With HSE, we obtain for N on O's site next to interstitial Cu in alpha-Al2O3 [R-3c] (charge +3, spin 3/2, about C1 symmetry, nucleus: Al with 5 O at 1.78 to 2.03 Å, 1 N at 1.99 Å and 1 Cu at 2.28 Å, 1.99 Å from the atom with the most spin) a ²⁷Al nuclear quadrupole coupling constant (NQCC) of -4.99 MHz, an EFG asymmetry parameter η of 0.40, a Voronoi spin population of the atom of -0.004 electrons, a s-projected spin magnetization within the atom's PAW sphere of -0.003 electrons, a site-projected net spin of p character (PAW sphere) of -0.003 electrons and an atomic d spin population ρ$_d$ (PAW sphere) of 0.001 electrons.